Simulation summary

At the r2SCAN+U+rVV10 level, NpCuNaCl6 (P-31c, trigonal) shows an average Bader charge of Na of 0.89 e, an average Bader charge of Cu of 0.70 e, an average Bader charge of Np of 2.33 e and an average Bader charge of Cl of -0.65 e.

According to r²SCAN, Au2PdGa (P4/mmm) has a wavelength of the dip in R(λ) of 470 nm and a reflectivity at the dip of 45 %.

According to r²SCAN, Pd2RuTi3 (P4/mmm, tetragonal) has a bulk elastic modulus of 176 GPa.

At the HSE06 level, CoCr2Se4 (C2/m) shows a computed bandgap of 1.31 eV.

According to r²SCAN, Zn2Pd4Ba3 (C2/m, monoclinic) has an ε_2 at 3 eV excluding the intraband (Drude) term of 8.9 and an ε_2 at 5 eV excluding the intraband (Drude) term of 4.3.

At the r²SCAN level, strontium orthogermanate (Sr2GeO4) (Pna21, orthorhombic) shows an elastic stiffness constant C11 of 164 GPa, an elastic stiffness constant C12 of 43.2 GPa, an elastic stiffness constant C13 of 47.9 GPa, an elastic stiffness constant C22 of 140 GPa, an elastic stiffness constant C23 of 61.1 GPa and an elastic stiffness constant C33 of 153 GPa.

At the r²SCAN level, Mn2Co2Ir2GaAl (P-4m2) shows a Ga quadrupolar coupling constant C_Q (absolute value) of 6.44 MHz, a highest nuclear quadrupole resonance frequency of gallium of 3.23 MHz, a main component V_zz of the EFG tensor at Al of 0.52 ×10²¹ V/m², an asymmetry parameter η of the Al EFG tensor of 0.13, an Al quadrupolar coupling constant C_Q (absolute value) of 1.85 MHz and a highest nuclear quadrupole resonance frequency of aluminum of 0.553 MHz.

According to r2SCAN+U, LiNbO3-type lead nickelate has a Ni-projected spin moment magnitude from a calculation with spin-orbit coupling of 1.67 μ_B.

At the r²SCAN level, AlInHf4N2 (P-6m2, hexagonal) shows an electronic DOS at the Fermi energy of 0.31 per eV per atom.

According to r²SCAN, Ni2TaHf3 (Fmm2, orthorhombic) has an optical dielectric constant (real part, 633 nm) of -7.9 and an absorptive part ε_2 of the complex permittivity for 633 nm light of 24.

At the r²SCAN level, ZnSc3C (Pm-3m, cubic) shows a log-log slope of magnetic moment versus volume of -0.07 and a B of 99.5 GPa.

According to r²SCAN, Zn2Ni3Ta (P4/mmm, tetragonal) has an average atomic basin volume of tantalum from Bader analysis of 14.1 Å3, an average atomic basin volume of nickel from Bader analysis of 12.6 Å3 and an average atomic basin volume of zinc from Bader analysis of 11.2 Å3.

At the r²SCAN level, Ca4SiBi (C2/c, monoclinic) shows a μ_0M of 0.021 T and a spin polarization at the Fermi level of -58 %.

According to r²SCAN, Au7Pt3 (C2/m, monoclinic) has a density of states at the Fermi level with spin-orbit coupling of 0.42 per eV per atom.

At the r²SCAN level, Sc3YSe4 (Cmmm, orthorhombic) shows a bare plasma frequency ω_pl of 5.52 eV, a Fermi velocity v_F (rms) of 6.50 ×10⁵ m/s, a ρλ of 11.0 ×10⁻¹⁶ Ω m², a plasma frequency along the direction where it is lowest of 5.50 eV, a Drude plasma energy (maximum over directions) of 5.56 eV and a ρ × λ (best axis) of 10.8 ×10⁻¹⁶ Ω m².

According to HSE06, TiFeRuGe (F-43m) has a computed minimum direct band gap of 1.49 eV and a computed E_g^SOC of 1.34 eV.